First-principles data

compound; space group; system; method; remark; result
SnZrS₂Te₂; P-6m2; -; rVV10; -; lowest zone-center optical phonon frequency (negative if imaginary) -97.75 cm^-1
Mg₂ZnO₃; P-3m1; uniaxial ε_[0001] = +2%, ε_⊥ = 0; rigid-ion Morse (force field); -; lowest zone-center optical phonon frequency (negative if imaginary) 146.2 cm^-1
GaAl₂; P-3m1; +2.4% equibiaxial strain in (0001), other strain components zero; PET-OMat-S (machine-learned potential); -; lowest zone-center optical phonon frequency (negative if imaginary) 56.57 cm^-1
Ba₃In₂O₅Cl₂; I4/mmm; -; PBEsol; doubtful; lowest zone-center optical phonon frequency (negative if imaginary) 17.43 cm^-1
SiGeAs₂O; P2₁; -; SevenNet-l3i5 (machine-learned potential); doubtful: it relaxed to a cell whose proportions differ from the given one's by over 8%; lowest zone-center optical phonon frequency (negative if imaginary) 34.98 cm^-1
V₂CSi; R-3m; cell parameters taken from Nb₂CSi; PBEsol; -; lowest zone-center optical phonon frequency (negative if imaginary) 83.07 cm^-1
CdHgSe₂; P3m1; under uniaxial strain of -2.4% in the [1-100] direction; PET-OMAD-S (machine-learned potential); -; lowest zone-center optical phonon frequency (negative if imaginary) 24.06 cm^-1
InGaAlN₃; P3m1; +1.5% equibiaxial strain in (11-20), other strain components zero; PBE; -; "lowest zone-center optical phonon frequency (negative if imaginary) 84.83 cm^-1; average ε_∞ 8.393; directionally averaged long-wavelength refractive index 2.897"
alpha-Ge₃N₄; -; 8 GPa; PET-MAD-S 1.6 (machine-learned potential); -; lowest zone-center optical phonon frequency (negative if imaginary) 113.0 cm^-1
IrCuAl; F-43m; -; PBE; -; lowest zone-center optical phonon frequency (negative if imaginary) 167.3 cm^-1
WAl₂B₂; Imm2; -; MACE-MPA-0 (machine-learned potential); -; lowest zone-center optical phonon frequency (negative if imaginary) 85.54 cm^-1
In₃GaTe₂Se₂; P3m1; under uniaxial strain of -4.5% in the [1-100] direction; PET-OMAD-S+D3(BJ) (machine-learned potential); -; lowest zone-center optical phonon frequency (negative if imaginary) 17.97 cm^-1
RuCu; R-3m; -; PBEsol; -; lowest zone-center optical phonon frequency (negative if imaginary) 136.3 cm^-1
Mg₂AgGe; F-43m; -; PBE; -; lowest zone-center optical phonon frequency (negative if imaginary) 69.35 cm^-1
LiCd2; P6/mmm; on the lattice of LiAg2; PBEsol; -; lowest zone-center optical phonon frequency (negative if imaginary) -64.73 cm^-1
SnGeS₂Se₂; Pm; under uniaxial strain of +1.6% in the [001] direction; PBE+D3(BJ); -; lowest zone-center optical phonon frequency (negative if imaginary) 73.00 cm^-1